With N12, we obtain for In₅N₂AsSb₂(0 1 0) (No. 8) (8.0 Å thick film) a calculated energy gap of 0.52 eV.
With r2SCAN meta-GGA, we obtain for Sc₄Ge₂N (No. 139) an a of 4.240 Å, a unit cell dimension c of 14.23 Å, a ρ of 4.402 g/cc, an average distance from each atom to its closest neighbor of 2.369 Å and a mean nearest-neighbour (NN) distance of germanium for a coordination number of 9 of 2.945 Å.
With optB88-vdW, we obtain for Se on the Te site (next to 2 Hg and 2 Zn) in CdHgZn₂Te₄ (No. 115) (x_Se = 25%) a calculated E_LUMO − E_HOMO of 0.150 eV.
With PET-OMAD-S (machine-learned potential), we obtain for Cd₄HgS₂Se₃ (No. 8) a mean atomic volume of 26.8 Å³/atom.
With r2SCAN-L, we obtain for Y4BS3 (Cmmm) a heat of formation of -1.83 eV atom⁻¹.
With optB86b-vdW, we obtain for MnAl₆Si₂(101̄0) (No. 189) (17.7 Å thick film) a vacuum work function of 3.95 eV.
With DFT (PBEsol), we obtain for a neutral Nb antisite on the Fe site in Nb₂FePtSn₂ (No. 122) (periodic cell with 24 atoms) (remark: doubtful: the moment doesn't fit the electron count, so bands are partly filled on this k-mesh) a M_tot per cell of 1.786 Bohr magnetons and a highest spin magnetic moment among all atomic sites of 0.288 Bohr magnetons.
With DFT (PBEsol), we obtain for Se substituting for Te in Cu3TaTe4 (P-43m) (1 in 16) an energy of substitution of -0.50 eV.
Calculations on K₂SCl₄Br₂(1 0 1) (No. 87) (17.0 Å thick film) with HSEsol yield an electron affinity of 4.04 eV.
Calculations on a neutral Zn antisite on the Al site in Ca₅Zn₂Al (No. 69) (periodic cell with 32 atoms) with HSE06 hybrid DFT yield a density of states within about 0.4 eV of the Fermi energy of 0.642 states/eV per atom.
Calculations on GdPdTl (No. 189) with r2SCAN meta-GGA yield a calculated energy gap of 0.00 eV.
Calculations on a (100) slab of Pd₇Cu₅ (thickness ≈ 7 Å, indexed as {10-10} in the underlying hexagonal cell, Li substituted for the outermost Cu) with DFT (PBEsol) yield a density of states within about 0.2 eV of the Fermi energy of 1.388 states/eV per atom.
Calculations on SrRu₂GeAs (No. 107) with DFT (PBEsol) (remark: without LO-TO splitting) yield a maximum zone-center phonon frequency (no LO-TO splitting) of 281 1/cm.
Calculations on SrAu₂SiTe₃Se (No. 1) with PET-OMat-S (machine-learned potential) yield a heat of formation of -0.54 eV atom⁻¹.
With HSE06 hybrid DFT, we obtain for Fr₃OI(101̄0) (No. 194) (21.1 Å thick film) an ionization energy of 3.92 eV.
With N12, we obtain for Mo₂V₂S₅Te₃ (No. 156) a density of states within about 0.4 eV of the Fermi energy of 0.484 states/eV per atom, a spin polarization around the Fermi energy of -12.89 % and a highest spin magnetic moment among all atomic sites of 0.601 Bohr magnetons.